Calculated properties

When Li on Cd's site in Cd4TeSe3 in Pmm2 (site 1b at 0 0.5 0.04, in the growth that favours it most) is calculated with r2SCAN+rVV10 with HSE06 band edges, the formation energy (EF = Eg/2) is 0.43 eV.

When N on O's site in BiBO3 in P21/c (site 4e at 0.26 0.02 0.36) is calculated with HSE06, the (+1/0) level relative to the valence band maximum is 0.08 eV, the (+1/0) level's depth below the conduction band minimum is 4.34 eV, the (0/-1) level relative to the valence band maximum is 1.07 eV and the (0/-1) level's depth below the conduction band minimum is 3.36 eV.

When the (101) surface of Sr(OH)2 in Pnma (ending in half a plane of O over 2 H) is calculated with r2SCAN, the energy of occupied surface states above the valence band maximum is 0.28 eV, the onset of empty surface states below the bulk CB edge is 0.19 eV and the scalar surface stress ½ Tr f (positive if tensile) is 0.0 N/m.

When the (111) surface plane of YCu4Au in F-43m, #216 (outermost layer 3 Cu, subsurface Y) is calculated with r2SCAN, the work function is 4.72 eV.

We ran HSE06 on the (110) surface plane of InAl4Sb5 in Imm2, #44 (outermost layer half a layer of In, subsurface Sb, from the bulk band edges) and found that its ionisation energy is 4.96 eV.

When the (110) surface plane of Cr3Co in Pm-3n, #223 (outermost layer half a layer of Cr, subsurface Cr and Co) is calculated with r2SCAN, the average surface formation energy is 2.65 J m⁻² and the average isotropic surface stress (positive = tensile) is -0.5 N/m.

We ran r2SCAN+rVV10 on TiTe2 in P-3m1 and found that its E_exfol is 22.5 meV/Å², its exfoliation energy per atom is 93 meV per atom, its single-layer electronic density of states at the Fermi energy is 0.44 per eV per atom, its monolayer work function is 4.95 eV and its single-layer thickness (outermost atoms, center to center) is 3.43 angstrom.

When O on Sb's site in Al8SbAs7 in F-43m is calculated with r2SCAN with HSE06 band edges, the unpaired-electron count n_unp at a net charge of +1 is 0.00, the unpaired-electron count n_unp at a net charge of 0 is 1 and the unpaired-electron count n_unp at a net charge of -1 is 0.00.

When a phosphorus monovacancy (V_{P}) in Ca2CuZn2P3 in P63/mmc, #194 (4f (1/3, 2/3, z) with z = 0.07) is calculated with r2SCAN with HSE06 band edges, the unpaired-electron count n_unp at a net charge of +1 is 0.00, the unpaired-electron count n_unp at a net charge of 0 is 1 and the unpaired-electron count n_unp at a net charge of -1 is 0.00.

We ran r2SCAN with HSE06 band edges on a barium monovacancy (V_{Ba}) in BaPd(SO4)2 in C2/m, #12 (in the growth regime where the defect forms most readily) (remark: further charges may be stable) and found that its formation energy (EF = Eg/2) is 0.86 eV.

We ran r2SCAN on the (110) surface plane of carbon in Fd-3m, #227 (outermost layer C, subsurface C) and found that its scalar surface stress ½ Tr f (positive if tensile) is -5.5 N/m.

We ran r2SCAN with HSE06 band edges on fluorine at the oxygen position (F_{O}) in BaAl2(P2O7)2 in P-1, #2 (2i position, fractional coordinates 0.23, 0.64, 0.98) and found that its (+1/-1) level relative to the valence band maximum is 4.09 eV and its (+1/-1) level's depth below the conduction band minimum is 3.38 eV.